First-principles data

Sc-Zr-Pd compound Sc2ZrPd (P4/mmm), (110) facet, 4.6 Å film / r2SCAN+SOC / surface formation energy 1.28 J/m2
P2S7 (P-1), neutral S monovacancy (site 1 of 7), 36-atom cell / HSE06+D3 / mean radial displacement of the defect's first coordination shell (positive outward) -0.045 Å / largest displacement magnitude among host-lattice atoms 0.490 Å
ThTlTe2Br (P2_1/m), (010) facet, 8.9 Å film / N12 / CBM depth below vacuum 3.56 eV
CoSbS3 (C2/m), 2D sheet, 2 layers / rev-vdW-DF2 / valence band maximum below the vacuum level 5.38 eV
Pb5S3Te2 (R-3m) / GGA-PBEsol (remark: without LO-TO splitting) / maximum zone-center phonon frequency (no LO-TO splitting) 218 1/cm
CoPd4Al5 (P4/mmm) / GGA-PBEsol / electronic density of states near the Fermi level (within about 0.2 eV) 0.362 states/eV per atom / spin polarisation of the electronic states near the Fermi level 0.39 % / G_H 52.69 GPa / Hill-averaged Young's modulus 143.5 GPa / elastic stiffness c11 221.7 GPa / elastic stiffness c12 135.9 GPa
MgCdSSe (Pmn21), (100) surface, 10.4 Å film / DFT-LDA / valence band maximum below the vacuum level 6.14 eV
magnesium mercury selenide MgHgSe2 (I-42d), Ga substitutional on Mg, 1 in 10 / PET-MAD-S 1.6 (machine-learned potential) / substitution energy E_sub 1.44 eV